Calculated properties

Calculations on a sheet of In3GaSe3S (+0.75% biaxial strain in its plane) with PET-OMAD-S (machine-learned potential) yield a total energy per atom referenced to zero strain of 0.842 meV/atom and a mean in-plane stress (σ$_{xx}$ + σ$_{yy}$)/2 (negative in compression) of 0.535 N/m.

Calculations on trigonal TlAlPt$_4$P$_3$I$_3$ (space group P3m1) (-3% [0001] uniaxial strain) with PBE (remark: doubtful: it relaxed to a cell whose proportions differ from the given one's by over 8%) yield a total energy per atom referenced to zero strain of 0.580 meV/atom and an axial stress under uniaxial loading (tensile positive) of -0.431 GPa.